Calculated properties

Within HSE06 hybrid DFT, a vacancy of O next to a vacancy of O in wurtzite ZnO in P63mc (charge +1, spin 1/2, about C1 symmetry, nucleus: Zn with 3 O at 1.95 to 1.97 Å, 5.58 Å from the atom with the most spin) (remark: this charge is never the stable one; the isotropic part lacks core polarization) is found to have a principal component of A(⁶⁷Zn) with the smallest absolute value of 32.9 MHz, an intermediate-magnitude principal value of the ⁶⁷Zn hyperfine tensor of 33.0 MHz and a ⁶⁷Zn HFC tensor eigenvalue of greatest magnitude of 37.5 MHz.